Computed values

When Cs2SiH6 [Fm-3m] is calculated with B3LYP, the calculated energy band gap is 4.02 eV.
We ran PET-OMat-S (machine-learned potential) on YRhNi [Imma, #74] (remark: without LO-TO splitting) and found that its maximum zone-center phonon frequency (no LO-TO splitting) is 261 1/cm.
When TaCr2 [Fd-3m] (+2% uniaxial strain along [111], other dimensions held) is calculated with BEEF-vdW, the electronic DOS in a window of about ±0.2 eV centered on the Fermi energy is 1.055 states/eV per atom, the ΔE vs. the undeformed cell is 5.720 meV atom⁻¹ and the uniaxial normal stress (compression negative) is 6.838 GPa.
When TaPd [P4/nmm, #129] (+1.5% isotropic strain within the (001) plane) is calculated with r²SCAN, the atomic volume is 16.6 Å³ per atom.
When Sn2ZrS3Se3 [P3m1, #156] (under an applied pressure of 1 GPa) is calculated with DFT-LDA, the atomic volume is 22.4 Å³ per atom.
We ran PET-MAD-S 1.6 (machine-learned potential) on CdZn4Se5 [I-4m2, #119] and found that its atomic volume is 23.9 Å³ per atom.
When Ga3SbAs2 [I-4m2, #119] is calculated with r²SCAN, the calculated energy band gap is 0.46 eV.
We ran HSE on Ti4MoWC4 [Pm, #6] ((001) biaxial strain, ε_∥ = +1.5%, ε_⊥ = 0) and found that its calculated energy band gap is 0.00 eV.
We ran HISS on Be2CdPbSe4 [I-4, #82] (remark: without LO-TO splitting) and found that its maximum zone-center phonon frequency (no LO-TO splitting) is 475 1/cm.
When MgRuAs [P4/nmm, #129] is calculated with MACE-MPA-0 (machine-learned potential), the lowest optical phonon frequency at Γ (imaginary shown as negative) is 116.2 1/cm.
We ran r²SCAN on InGeTe2 [R-3m, #166] (+1% [1-100] uniaxial strain) and found that its mean lateral strain ε_lat is -0.326 %.
We ran GGA-PBEsol on InGa2Al2N5 [R3m, #160] (remark: doubtful) and found that its low-frequency dielectric constant is 10.5.
We ran r²SCAN on SrMgAgSn2 [I-4m2] (-3% uniaxial strain along [001]) and found that its mean lateral strain ε_lat is 0.950 %.
When Cu3In2ScO6 [C2/m, #12] is calculated with GGA-PBEsol, the E_form is -1.55 eV per atom.
We ran GGA-PBEsol on Be2Cd2Se3S [Cm] and found that its lowest optical phonon frequency at Γ (imaginary shown as negative) is 38.31 1/cm, its average ε_∞ is 6.793 and its directionally averaged long-wavelength refractive index is 2.606.
When RhCu7 [Fm-3m, #225] is calculated with GGA-PBEsol, the VRH Poisson's ratio is 0.354, the longitudinal wave speed c_L in a polycrystal is 5.174 km/s, the polycrystalline transverse sound velocity is 2.459 km/s and the Debye temperature from elastic constants is 362.9 K.